First-principles data

formula & case & theory & remark & F adsorption energy relative to gas-phase HF − ½ H2, negative when exothermic [eV] \\
\hline
F/Rh(211) (stepped surface) & 1.4 F atoms/nm², most stable site & r²SCAN+rVV10 on rescaled rev-vdW-DF2 geometries & the same calculation in rev-vdW-DF2 missed its lab check on pure metals; the slab may have a lower magnetic state & -0.70 \\